First-principles data

At the r2SCAN+rVV10 level, t-HfO₂(100)/t-ZrO₂(100), lattice match 3 shows a work of separation of 3.61 J m⁻², a shortest film–substrate distance of 2.06 Å and an interface dipole of 0.240 eV.
At the r2SCAN+rVV10 level, hexagonal Dy(0001)/tetragonal MgF₂(100) (remark: this method failed a lab check: work of separation) shows a work of separation of 0.980 J m⁻².
At the r2SCAN+rVV10 level, P-6m2 MoP(10-10) on R-3 Mo3Te4(10-11) shows a work of separation of 0.667 J m⁻², a shortest film–substrate distance of 2.51 Å and a contact potential difference Φ(MoP) − Φ(Mo₃Te₄) of 0.328 eV.
According to r2SCAN+rVV10, TiSi₂(010) [Fddd]/fcc Ni(111) has a work of separation of 3.94 J m⁻², a shortest film–substrate distance of 2.18 Å and a contact potential difference Φ(TiSi₂) − Φ(Ni) of -0.386 eV.
At the r2SCAN+rVV10 level, Ru(0001) on a MoN(0001) (δ-MoN structure) substrate shows a work of separation of 3.97 J m⁻², an adhesion work (no more than twice the surface energy of the metal) of 3.97 J m⁻², an equilibrium contact angle of 77.1 ° and an equilibrium interfacial distance d0 of 1.27 Å.
At the r2SCAN+rVV10 level, cubic PbF₂(111)/orthorhombic PbBi₂S₄(100), lattice match 2 shows a work of separation of 0.532 J m⁻², a shortest film–substrate distance of 2.41 Å and an interface dipole of -0.121 eV.
According to r2SCAN+rVV10, cubic NaCl(100)/tetragonal Sm₂O₂Te(102) has a work of separation of 0.705 J m⁻², a shortest film–substrate distance of 2.33 Å and an interface dipole of -0.466 eV.
According to r2SCAN+rVV10, orthorhombic AlInN₂(010) [wurtzite (10-10)]/B1 CdO(100) has a work of separation of 1.44 J m⁻², a shortest film–substrate distance of 2.20 Å and an interface dipole of 1.10 eV.
At the r2SCAN+rVV10 level, hexagonal perovskite Ba₅Ta₄O₁₅(0001)/cubic PbS(100) shows a work of separation of 0.526 J m⁻², a shortest film–substrate distance of 2.58 Å and an interface dipole of -1.40 eV.
At the r2SCAN+rVV10 level, cubic VN(100)/cubic NbO(100) shows a work of separation of 4.66 J m⁻², a shortest film–substrate distance of 2.06 Å and a contact potential difference Φ(VN) − Φ(NbO) of 0.306 eV.
At the r2SCAN+rVV10 level, F-43m CdTe(110) on I-42d ZnSnSb2(110) shows a work of separation of 0.964 J m⁻², a shortest film–substrate distance of 2.65 Å and an interface dipole of -0.0201 eV.
According to r2SCAN+rVV10, orthorhombic ZnGeN₂(100)/hexagonal ZnO(101̄0) has a work of separation of 3.11 J m⁻², a shortest film–substrate distance of 1.85 Å and an interface dipole of 0.496 eV.